crystal, space group, system, theory, remark, result
BaPH, R3m, -, r2SCAN meta-GGA, -, theoretical smallest direct gap 1.492 eV
ordered ZnS0.625Te0.375, P3m1, -, r2SCAN meta-GGA, -, energy of formation -0.8 eV per atom
K2TeBr4I2, I4/m, -, DFT (PBEsol), without LO-TO splitting, top optical phonon 182 cm⁻¹
half-Heusler ScPtSb, -, -, PET-MAD-S 1.6 (machine-learned potential), -, mean lattice thermal conductivity at 300 K 12.70 W/(m K); mean lattice thermal conductivity at 300 K with a single isotope of each element 12.78 W/(m K)
GaAl2B2P5, Imm2, -, r2SCAN meta-GGA, -, density 2.991 g/cm³; mean distance to the nearest neighbour 2.192 Å; lattice constant a 3.559 Å; lattice constant b 3.568 Å; lattice constant c 26.25 Å; mean distance from the P site to its 4 nearest neighbours 2.218 Å
TaNb3CN3, P3m1, -, DFT (PBEsol), -, energy of formation -0.6 eV per atom
Zr5Hg, P4/mmm, -, HSE06 hybrid DFT, -, lowest optical phonon at the zone centre (negative if imaginary) 65.18 cm⁻¹
Zr3Cu3SiGe2, P-62m, -, HSE06 hybrid DFT, without LO-TO splitting, top optical phonon 307 cm⁻¹
LiScPtSi, F-43m, -, WC, without LO-TO splitting, top optical phonon 406 cm⁻¹
CdHg5Te6, P3m1, -0.8% uniaxial strain along [0001], r²SCAN+rVV10, -, theoretical band gap 0.0 eV
NbRu2Mn, Fm-3m, -, PET-OMat-S (machine-learned potential), -, highest zone-centre vibration of the computed cell 235.3 cm⁻¹
Hf2TiTe6, P-3m1, "+2% biaxial strain in the (0001) plane, other dimensions held", r²SCAN-L, -, theoretical band gap 0.0 eV